Computed values

K3La3ZrSe8 in R-3m | r2SCAN+rVV10 | field gradient Vzz (K): -1.25 ×10²¹ V/m² | field gradient's asymmetry (K): 0.18 | quadrupole coupling size (K): 1.82 MHz | highest NQR line (K): 0.916 MHz | field gradient Vzz (La): 6.19 ×10²¹ V/m² | field gradient's asymmetry (La): 0.15
ZrNbSn in I4/mmm | r²SCAN | field gradient Vzz (Zr): -5.73 ×10²¹ V/m² | field gradient's asymmetry (Zr): 0.00 | quadrupole coupling size (Zr): 24.4 MHz | highest NQR line (Zr): 7.32 MHz | field gradient Vzz (Nb): -2.93 ×10²¹ V/m² | field gradient's asymmetry (Nb): 0.53
VFeCo4Ga2 in R-3m | r²SCAN | field gradient Vzz (V): 1.85 ×10²¹ V/m² | field gradient's asymmetry (V): 0.00 | quadrupole coupling size (V): 2.33 MHz | highest NQR line (V): 0.498 MHz | field gradient Vzz (Fe): 0.82 ×10²¹ V/m² | field gradient's asymmetry (Fe): 0.00
C6H4CuN5 in P-1 | r2SCAN+rVV10 | field gradient Vzz (Cu): 3.92 ×10²¹ V/m² | field gradient's asymmetry (Cu): 0.67 | quadrupole coupling size (Cu): 20.8 MHz | highest NQR line (Cu): 11.2 MHz
Y4NiGa in P2_1/m | r²SCAN | field gradient Vzz (Ni): -7.68 ×10²¹ V/m² | field gradient's asymmetry (Ni): 0.90 | quadrupole coupling size (Ni): 30.1 MHz | highest NQR line (Ni): 16.9 MHz | field gradient Vzz (Ga): -3.20 ×10²¹ V/m² | field gradient's asymmetry (Ga): 0.70
Li2SrSnBr6 in C2/c | r2SCAN+rVV10 | field gradient Vzz (Li): 0.04 ×10²¹ V/m² | field gradient's asymmetry (Li): 0.70 | quadrupole coupling size (Li): 0.039 MHz | highest NQR line (Li): 0.021 MHz | field gradient Vzz (Sr): 1.66 ×10²¹ V/m² | field gradient's asymmetry (Sr): 0.52
NaCu3TiTe4 in P-43m | r2SCAN+rVV10 | field gradient Vzz (Te): -16.6 ×10²¹ V/m² | field gradient's asymmetry (Te): 0.00
Zr4AuAs in P4/mcc | r²SCAN | field gradient Vzz (Zr): 4.44 ×10²¹ V/m² | field gradient's asymmetry (Zr): 0.03 | quadrupole coupling size (Zr): 18.9 MHz | highest NQR line (Zr): 5.67 MHz | field gradient Vzz (As): 17.6 ×10²¹ V/m² | field gradient's asymmetry (As): 0.00
Ba3Ag2As4 in C2/m | r2SCAN+rVV10 | field gradient Vzz (Ag): 16.6 ×10²¹ V/m² | field gradient's asymmetry (Ag): 0.59
LaAg2GaGe in P4/nmm | r²SCAN | field gradient Vzz (La): 6.37 ×10²¹ V/m² | field gradient's asymmetry (La): 0.00 | quadrupole coupling size (La): 31.7 MHz | highest NQR line (La): 6.80 MHz | field gradient Vzz (Ga): -5.42 ×10²¹ V/m² | field gradient's asymmetry (Ga): 0.00
C4H10Cl2FeN2 in C2/c | r2SCAN+rVV10 | field gradient Vzz (N): -7.14 ×10²¹ V/m² | field gradient's asymmetry (N): 0.27 | quadrupole coupling size (N): 3.53 MHz | highest NQR line (N): 2.89 MHz | field gradient Vzz (Fe): 15.6 ×10²¹ V/m² | field gradient's asymmetry (Fe): 0.14
C5H5CoN7O2 in P2_1/c | r2SCAN+rVV10 | field gradient Vzz (Co): -10.8 ×10²¹ V/m² | field gradient's asymmetry (Co): 0.70 | quadrupole coupling size (Co): 110 MHz | highest NQR line (Co): 22.3 MHz
MgRuB4 in Pbam | r²SCAN | field gradient Vzz (Mg): -0.48 ×10²¹ V/m² | field gradient's asymmetry (Mg): 0.71 | quadrupole coupling size (Mg): 2.31 MHz | highest NQR line (Mg): 0.641 MHz | field gradient Vzz (Ru): -1.20 ×10²¹ V/m² | field gradient's asymmetry (Ru): 0.54
MnNi9Si2 in P4/mmm | r²SCAN | field gradient Vzz (Mn): 0.68 ×10²¹ V/m² | field gradient's asymmetry (Mn): 0.00 | quadrupole coupling size (Mn): 5.41 MHz | highest NQR line (Mn): 1.62 MHz | field gradient Vzz (Si): -0.10 ×10²¹ V/m² | field gradient's asymmetry (Si): 0.00
CuAg3In in P-1 | r²SCAN | field gradient Vzz (In): 5.00 ×10²¹ V/m² | field gradient's asymmetry (In): 0.31 | quadrupole coupling size (In): 93.3 MHz | highest NQR line (In): 15.4 MHz
Ca2Ir4InSn3 in P-4m2 | r²SCAN | field gradient Vzz (Ca): 0.90 ×10²¹ V/m² | field gradient's asymmetry (Ca): 0.01 | quadrupole coupling size (Ca): 0.883 MHz | highest NQR line (Ca): 0.189 MHz | field gradient Vzz (In): -2.87 ×10²¹ V/m² | field gradient's asymmetry (In): 0.00